Simulation summary

| Formula | Case | Functional | Result |
|---|---|---|---|
| aminated monoclinic HfO2(001), with 3.8 bridging NH2 and 3.8 bridging OH per nm², then modified (added HCl: 1.9 per nm²) | recoil ejection of Cl from the surface, kick along the outward normal to the Cl atom, which has 2 Cl-Hf bonds to the surface and lies 0.96 Å below the highest atom, 1.06 nm² cell at 0 K, one trajectory after a recoil of 6.975 eV | r²SCAN molecular dynamics | restoring force F acting on the recoiling Cl atom at 65.68 fs 0.74 eV/Å; restoring force F acting on the recoiling Cl atom at 77.68 fs 0.68 eV/Å; restoring force F acting on the recoiling Cl atom at 89.68 fs 0.63 eV/Å; restoring force F acting on the recoiling Cl atom at 101.68 fs 0.56 eV/Å |
| initially bare cubic TaN(100), then modified (N replaced by 3 Cl: 2.6 per nm²) | recoil ejection of Cl from the surface, kick along the outward normal to the Cl atom, which has 1 Cl-Ta bond to the surface and is outermost, 0.77 nm² cell at 0 K, one trajectory after a recoil of 4.493 eV | r²SCAN molecular dynamics | restoring force F acting on the recoiling Cl atom at 10.61 fs 2.55 eV/Å; restoring force F acting on the recoiling Cl atom at 23.95 fs 2.08 eV/Å; restoring force F acting on the recoiling Cl atom at 40.26 fs 1.27 eV/Å; restoring force F acting on the recoiling Cl atom at 59.91 fs 0.62 eV/Å; restoring force F acting on the recoiling Cl atom at 82.36 fs 0.31 eV/Å |